Calculated properties

When NH$_2$CH$_2$CH$_2$NH$_2$ on the Al/Ni-terminated (110) surface of NiAl is calculated with rev-vdW-DF2 (remark: this method missed its lab check), the adsorption energy (negative if bound) is -1.54 eV and the formation energy (against NH3(g), CH4(g) and H2(g)) is 0.88 eV.